beta-gallium oxide, vacancy on the Ga sublattice (V_Ga), charge -2, spin 1/2, on the Ga site with 4 O at a mean 1.84 Å, about Cs symmetry, nucleus: Ga with 6 O at 1.87 to 2.21 Å, part of the defect, 6.55 Å from the atom with the most spin / PBEsol on HSE06 geometries (remark: the state is in doubt; the isotropic part lacks core polarization) / ⁶⁹Ga isotropic hyperfine coupling -4.95 MHz / dipolar hyperfine coupling T(⁶⁹Ga) (A∥ = A_iso + 2T) 0.13 MHz
Mo(CH2CHCH2)Cp(CO)2 adsorbed on Mo(110) precovered with 4.6 NH per nm², 1.75 nm² cell / RPBE//rev-vdW-DF2 (remark: the same calculation in rev-vdW-DF2 missed its lab check on clean surfaces; it may split as it lands) / adsorption energy relative to that on the clean surface (positive = destabilized) 0.58 eV
a-Al2O3 with a surface OH coverage of 7.2 per nm², reaction O-H* + MoCl5 → O-MoCl4* + HCl at a full inhibitor layer of hexanethiol (bound by HexSH + OH* → C6H13S* + H2O; 4.5 per nm²), in-plane cell area 1.11 nm² / rev-vdW-DF2//r2SCAN+rVV10 (remark: not checked against measurements; from a constrained structure, not a true saddle; one patch of a glass that a learned potential made; the slab has a lower form) / ETS relative to the separated reactants 1.73 eV / Ea from the adsorbed state 2.22 eV / transition-state destabilization by the inhibitor (positive if raised), inhibited minus uninhibited surface at their respective best sites 2.74 eV
bare Cu(100) slab / r2SCAN on r2SCAN+rVV10 geometries / work function 4.59 eV